crystal  symmetry  system  theory  remark  result
TiAlN2  I41/amd  Cl trapped at a vacancy of N, Cl next to 3 Al and 3 Ti and 2 N, including the vacancy's formation, Cl taken from HCl with release of H2, removed N referred to the pure element  r²SCAN  not checked against measurements  energy of solution ΔE_sol (ZPE not included) 6.23 eV; zero-point-corrected energy of solution ΔE_sol 6.25 eV
RuSi  Pm-3m  point defect Sc_Ru  optB86b-vdW on r2SCAN geometries  not checked against measurements; may not be converged with the cell's size  solution energy of Sc relative to bulk Sc and bulk Ru 1.64 eV
Al3Ni2  P-3m1  bound Ar–vacancy pair, with the vacancy on the Al site,, the lowest of the inequivalent Al sites, Ar next to 5 Al and 2 Ni, host Ni displaced off the lattice sites, including the vacancy's formation, Ar taken from Ar gas, removed Al referred to the pure element  r2SCAN+rVV10 on rescaled r2SCAN geometries  not checked against measurements  energy of solution ΔE_sol (ZPE not included) 6.37 eV; dissolution energy with r2SCAN zero-point correction 6.40 eV
Ti  P63/mmc  interstitial Fe  r²SCAN  not checked against measurements  heat of solution of Fe from bulk iron 1.53 eV
AlTi2N  P63/mmc  point defect Be_Al  RPBE on r2SCAN geometries  not checked against measurements  solution energy of Be relative to bulk Be and bulk Al 1.19 eV
W  Pm-3n  point defect Y_W, the lowest of the inequivalent sites  optB86b-vdW on r2SCAN geometries  not checked against measurements  heat of solution of Y from bulk yttrium 2.21 eV
Ti3SiC2  P63/mmc  point defect Ir_C  r²SCAN  not checked against measurements  heat of solution of iridium (references: bulk Ir, diamond-phase carbon) 5.28 eV
Mo3Si  Pm-3n  bound Br–vacancy pair, with the vacancy on the Si site,, Br next to 12 Mo, including the vacancy's formation, Br taken from Br2 gas, removed Si referred to the pure element  RPBE on rescaled r2SCAN geometries  not checked against measurements  energy of solution ΔE_sol (ZPE not included) 5.59 eV; dissolution energy with r2SCAN zero-point correction 5.60 eV
TaTiN2  I41/amd  bound O–vacancy pair, with the vacancy on the N site,, O next to 3 Ta and 3 Ti and 2 N, including the vacancy's formation, O taken from H2O with release of H2, removed N referred to the pure element  r2SCAN+rVV10 on rescaled r2SCAN geometries  not checked against measurements; the real crystal is probably full of vacancies, unlike this ideal one  energy of solution ΔE_sol (ZPE not included) 1.08 eV; dissolution energy with r2SCAN zero-point correction 0.83 eV
an extra K atom in amorphous Ta50C25N25  -  relaxed from the largest voids, mean over sites  PBEsol on r2SCAN geometries  not checked against measurements; a learned potential made the glass  insertion energy relative to bulk K 3.09 eV
TiC  Fm-3m  Pd on Ti's site, rich limits set by the pure elements or spontaneous vacancies, ignoring other compounds  RPBE on r2SCAN geometries  not checked against measurements  solution energy of Pd under Ti-rich conditions, relative to bulk Pd 3.61 eV; solution energy of Pd under C-rich conditions, relative to bulk Pd 3.11 eV
Ru2Al3  I4/mmm  Ca on Ru's site, rich limits set by the pure elements or spontaneous vacancies, ignoring other compounds  optB86b-vdW on r2SCAN geometries  not checked against measurements  solution energy of Ca under Ru-rich conditions, relative to bulk Ca 3.23 eV; solution energy of Ca under Al-rich conditions, relative to bulk Ca 1.56 eV
TiSi  Pnma  Co on Ti's site  optB86b-vdW on r2SCAN geometries  not checked against measurements  solution energy of Co relative to bulk Co and bulk Ti 2.30 eV
an extra Y atom in amorphous silicon oxycarbide with 9% C and no H  -  charge 0, mean over cells' lowest sites  r2SCAN+rVV10 on r2SCAN geometries  not checked against measurements; the glass is a bond-switching model  insertion energy relative to bulk Y -0.77 eV; solution energy (atomic Y reference) -5.11 eV
Pd2Si  P-62m  point defect Be_Pd, the lowest of the inequivalent sites  PBEsol on r2SCAN geometries  not checked against measurements  solution energy of Be relative to bulk Be and bulk Pd 1.13 eV
Al2Pt  Fm-3m  point defect Zr_Al, rich limits set by the pure elements or spontaneous vacancies, ignoring other compounds  r²SCAN  not checked against measurements  solution energy of Zr under Pt-rich conditions, relative to bulk Zr -0.98 eV; solution energy of Zr under Al-rich conditions, relative to bulk Zr 0.47 eV